According to rev-vdW-DF2, cyclic CH2CH2CH2CHCH2CH2CHCH adsorbed on the Cu(111) surface has a shortest bond from adsorbate C to surface Cu of 2.08 Å and a longest C-C bond length within the adsorbate of 1.54 Å.